Simulation summary

At the r²SCAN+rVV10 with HSE06 band edges level, an arsenic-on-tin antisite defect in As6Ca5Sn2 [Pbam, orthorhombic] (in the growth limit that most favours this defect) shows a formation energy at the VBM for charge state +1 of 0.59 eV, a formation energy at the VBM for charge state 0 of 0.87 eV and a formation energy at the VBM for charge state -1 of 1.37 eV.
At the r²SCAN with HSE06 band edges level, a zinc-on-scandium antisite defect in O4Sc2Zn [Fd-3m, cubic] (in the growth limit that most favours this defect) (remark: further charges may be stable) shows a formation energy at the VBM for charge state +1 of 2.23 eV, a formation energy at the VBM for charge state 0 of 1.50 eV and a formation energy at the VBM for charge state -1 of 2.71 eV.